First-principles data

Compound	Theory	Remark	Reciprocal of the frozen-ion interface capacitance per unit area [m²/F]	Clamped-ion EOT penalty [Å]
amorphous Si3N4 on Si(001), slab 3 of 3	r2SCAN+rVV10	an idealized interface; not checked against measurements	6.9	2.4
amorphous SiO2 on 3C-SiC(001), slab 3 of 3	r2SCAN+rVV10	an idealized interface; not checked against measurements	10.1	3.5
film of TeO2(110) (P4_12_12) on NiSi2(111) (Fm-3m)	r2SCAN+rVV10	an idealized interface; this method failed its lab check	1.4	0.5
film of YAlO3(100) (Pnma) on Ag(110) (Fm-3m)	r2SCAN+rVV10	an idealized interface; this method failed its lab check	2.3	0.8
R-3c LaAlO3(01-12) on Fm-3m Pd(100)	r2SCAN+rVV10	an idealized interface; this method failed its lab check	2.4	0.8
Fm-3m BaF2(111) on Fm-3m TaN(100)	r2SCAN+rVV10	an idealized interface; this method failed its lab check	-4.4	-1.5
film of CaF2 on Si(111)	r2SCAN+rVV10	an idealized interface; not checked against measurements	5.9	2.0